{"formula": "α-quartz SiO₂(0001) with a geminal silanol surface concentration of 9.7 × 10¹⁴ cm⁻²", "case": "surface O atom (bonded to H and Si, and to In of the adsorbate; donating an H bond to O; 0.2 Å below the adsorbate-free surface's top heavy atom) beside intact adsorbed InCl3, coverage 0.70 × 10¹⁴ cm⁻²", "xc": "PBEsol ΔSCF on r²SCAN+rVV10 geometries", "remark": "its lab check passed, but had no case like this", "EB(O 1s) (adsorbate-free surface E_vac = 0, calibrated to one experimental line) [eV]": 538.69, "O 1s binding energy shift relative to the substrate peak [eV]": 0.71}